Simulation summary

At the r2SCAN+rVV10 level, a surface W atom (bonded to 2 O and 10 W, and to O of the adsorbate; 1.1 Å below the adsorbate-free surface's top heavy atom) beside reacted HCOOH (split into CH2O (on W) and O (on W)) on (110) surface of tungsten with a 2×1 superstructure of oxygen in threefold hollows at half-monolayer coverage (coverage = 0.88/nm2) (remark: other products may be lower) shows a shortest W–O bond length of 2.04 Å, a largest bonded W–O distance of 2.07 Å, a shortest W–W bond length of 2.66 Å, a d_max(W–W) of 3.19 Å and a tungsten–oxygen bond distance to the adsorbate of 2.08 Å.